Within the study of doping limits (r2SCAN, against HSE06's band edges), O₁₁Se₂V₂ [C2/c, no. 15] is found to have an E_CBM − E_pin for n-type doping of 0.58 eV.

Within r2SCAN+rVV10, In₆PrPt₂Sn [I4/mmm, no. 139] (remark: 4f moments left out) is found to have a net spin moment of 0.00 μ_B/atom.

Within r2SCAN+rVV10, AlNi₄ [I4/m, no. 87] is found to have an average volume per atom of 10.8 Å3/atom.

PdRe₃ [P6₃/mmc, no. 194] was studied in DFT (r2SCAN), where its bulk modulus B_0 equals 326 GPa.

double perovskite barium nickel tungstate was studied in r2SCAN+rVV10, where its net spin moment equals 0.00 μ_B/atom.

La3ZnAlS7 [P63] was studied in DFT (r2SCAN), where its bulk modulus B_0 equals 59 GPa.

Ge₂Mn₂Th [I4/mmm, no. 139] was studied in DFT (r2SCAN), where its site magnetic moment (max.) equals 3.60 Bohr magnetons, its volume magnetization μ_0M equals 0.00 T, its absolute spin polarisation at the Fermi level equals 0.00 % and its energy gain of the FM state over the most stable alternative spin configuration equals -135 meV per magnetic atom. When Ge2Mn2Th (phase not stated) is measured, the ordered moment is 1.8 μB (for Mn, 80 K, approximate, common to the compound series, neutron diffraction).

A neutral oxygen vacancy defect in Al₂Ga₄O₉ [C2/m, no. 12] was studied in hybrid DFT (HSE06), where its change in total supercell magnetisation on introducing a vacancy equals 0.00 Bohr magnetons.